First-principles data

A Mg-on-Si substitution in 3C-CSi (3C polytype, charge 0, spin 1, about C3v symmetry, nucleus: Si with 4 C at 1.84 to 1.89 Å, 1.84 Å from the atom with the most spin, mean of 3 alike) was studied in DD-PBE0 on HSE06 geometries (remark: the isotropic part lacks core polarization), where its isotropic ²⁹Si hyperfine parameter A_iso equals 10.4 MHz and its anisotropic ²⁹Si hyperfine constant b (A∥ = a + 2b) equals 0.20 MHz.